Calculated properties

Formula & Case & Theory & Remark & Result \\
\hline
α-cristobalite SiO2 (101) with silanol number α_OH = 4.9 nm⁻² (single silanols) & O atom (bonded to O and Si of the surface) of adsorbed atomic O, coverage 0.61 per nm² & PBEsol ΔSCF on r2SCAN+rVV10 geometries & its lab check passed, but had no case like this; at best metastable, as a reacted form is lower; a bond of the surface opens; less sure, as electrons probably drifted into a level that the hole pulls down & O 1s XPS peak position on a binding-energy scale zeroed at the adsorbate-free surface's vacuum level and calibrated with one measured line 538.86 eV; O 1s binding energy shift relative to the substrate peak 0.92 eV \\
amorphous Al2O3 with 7.2 OH groups/nm² & O atom (bonded to C, and to Al of the surface) of intact adsorbed CoCp(CO)2, coverage 0.90 per nm² & HSE06 ΔSCF on r2SCAN+rVV10 geometries & its lab check passed, but had no case like this; one small patch, and a learned potential made the glass; the surface is metastable, as it has a lower form & O 1s XPS peak position on a binding-energy scale zeroed at the adsorbate-free surface's vacuum level and calibrated with one measured line 539.25 eV; O 1s binding energy shift relative to the substrate peak 3.26 eV \\
amorphous InGaZnO4 with 6.9 OH groups/nm² & surface O atom (bonded to Ga, and to In of the adsorbate; accepting an H bond from O; 0.5 Å below the adsorbate-free surface's top heavy atom) beside the adsorbed product of the step O-In(NMe2)2* + H2O → O-In(NMe2)(OH)* + HNMe2 (earlier: In(NMe2)3 monomer binds at O-H and loses NMe2 as HNMe2), coverage 0.86 per nm² & r2SCAN ΔSCF on r2SCAN+rVV10 geometries & its lab check passed, but had no case like this; one small patch, and a learned potential made the glass; the surface is metastable, as it has a lower form; the product may have lower forms & O 1s XPS peak position on a binding-energy scale zeroed at the adsorbate-free surface's vacuum level and calibrated with one measured line 534.56 eV; O 1s binding energy shift relative to the substrate peak 0.02 eV; O 1s core-level shift excluding final-state screening, relative to the same line of the substrate -0.23 eV; final-state (screening) contribution to the O 1s binding energy shift from the substrate line 0.25 eV \\
hydroxylated monoclinic HfO2(-111), with 2.3 terminal OH and 2.3 bridging OH per nm² & surface O atom (bonded to 3 Hf, and to Hf of the adsorbate; 1.3 Å below the adsorbate-free surface's top heavy atom) beside reacted Hf(NMe2)4 (split into C6H18HfN3 (on Hf and O) and C2H7N (with H from the slab, with no bond to the surface)), coverage 0.76 per nm² & HSE06 ΔSCF on r2SCAN+rVV10 geometries & its lab check passed, but had no case like this; other products may be lower & O 1s XPS peak position on a binding-energy scale zeroed at the adsorbate-free surface's vacuum level and calibrated with one measured line 535.16 eV; O 1s binding energy shift relative to the substrate peak -0.03 eV \\
pristine RuAl (110) facet & O atom (bonded to C and Ti, and to Al of the surface; one of 2 alike) of intact adsorbed Ti(OMe)4, coverage 1.00 per nm² & RPBE ΔSCF on r2SCAN+rVV10 geometries & its lab check passed, but had no case like this & binding energy of the O 1s photoemission line (zero at the Fermi level, calibrated using one measured line) 531.23 eV \\
half-monolayer (2×1) phase of O in triply coordinated sites on Mo(110) & surface O atom (bonded to 3 Mo, and to Hf of the adsorbate; 0.1 Å above the adsorbate-free surface's top heavy atom; one of 2 alike) beside reacted Hf(NMe2)4 (split into C6H18HfN3 (on Mo and O) and C2H6N (on Mo)), coverage 0.89 per nm² & PBEsol ΔSCF on r2SCAN+rVV10 geometries & its lab check passed, but had no case like this; other products may be lower & binding energy of the O 1s photoemission line (zero at the Fermi level, calibrated using one measured line) 531.00 eV \\
bare Si(100), with buckled dimers (p(2×2)) & O atom (bonded to C, and to Si of the surface; O-C 1.31 Å, O-surface Si 1.83 Å) of intact adsorbed Mo(CO)6, coverage 0.85 per nm² & HSE06 ΔSCF on r2SCAN+rVV10 geometries & its lab check passed, but had no case like this; at best metastable, as a reacted form is lower; less sure, as electrons probably drifted into a level that the hole pulls down & O 1s XPS peak position on a binding-energy scale zeroed at the adsorbate-free surface's vacuum level and calibrated with one measured line 537.24 eV \\
clean (-111) face of ZrO2 in the monoclinic phase & surface O atom (bonded to 3 Zr, and to Hf of the adsorbate; 0.4 Å below the adsorbate-free surface's top heavy atom) beside intact adsorbed Hf(NEtMe)4, coverage 0.75 per nm² & PBEsol ΔSCF on r2SCAN+rVV10 geometries & its lab check passed, but had no case like this & O 1s XPS peak position on a binding-energy scale zeroed at the adsorbate-free surface's vacuum level and calibrated with one measured line 535.12 eV; O 1s binding energy shift relative to the substrate peak -0.22 eV \\